Calculated properties

| Formula | Space group | Method | Remark | Formation energy [eV atom⁻¹] |
|---|---|---|---|---|
| ZnGePAs | R3m | LDA | doubtful: it includes the strain energy of another functional's geometry | -0.13 |